Computed values

crystal & case & method & remark & quadrupole coupling C_Q of ¹⁷O [MHz] \\
\hline
non-crystalline InGaZnO$_{4}$ & O atom (bonded to 1 In, 1 Ga and 1 Zn; 2.93 Å from the defect) at an O vacancy (charge +2; the missing O was bonded to 2 In, 1 Ga and 1 Zn; nearest metals In at 2.3 Å, Zn at 2.4 Å, In at 2.5 Å, Ga at 2.8 Å and Zn at 3.3 Å) & LAK on r2SCAN geometries & such values missed their lab check; a learned potential made the glass & 3.68 \\